Computed values

| Formula | System | Functional | Remark | Rice-Wang change in the work of separation per solute atom (negative if embrittling) (solute on the Cu fracture surface) [eV] |
|---|---|---|---|---|
| Ru at the Cu/TaN coincidence phase boundary, (111) plane of Cu against the N-terminated (0001) plane of WC-type TaN | one solute atom per 0.66 nm², with TaN strained -0.6% and -0.6% to fit a 4:3 surface-cell match at 30° rotation | GGA-PBEsol | the same calculation in r2SCAN missed its lab check; an idealized interface, with no sites tried inside the TaN; the fracture surfaces are metastable | 0.47 |